Calculated properties

Within HSE, Si substituting for P (site 2 of 2) in disodium calcium diphosphate in P-1, No. 2 (1 in every 8 substituted) is found to have a lattice parameter a of 5.418 Å, a length of lattice vector b of 7.205 Å, a unit cell dimension c of 8.944 Å, a mean distance between the dopant and its 4 nearest neighbours of 1.620 Å and a relative change in mean atomic volume of 1.025 %.

AlAs2Ti6 in P31m, No. 157 was studied in r²SCAN, where its lattice parameter a equals 6.840 Å and its unit cell dimension c equals 3.628 Å.

A free-standing 2D crystal of Hf3Se10Zr2 was studied in GGA-PBEsol, where its lattice parameter a equals 3.731 Å, its length of lattice vector b equals 16.21 Å and its distance between the outermost atomic planes equals 3.164 Å.

Ir substituting for In in delafossite CuInO2 in R-3m (1 in 7) was studied in r²SCAN, where its lattice parameter a equals 3.295 Å, its unit cell dimension c equals 17.28 Å, its mean distance between the dopant and its 6 nearest neighbours equals 2.082 Å and its relative change in mean atomic volume equals -1.542 %.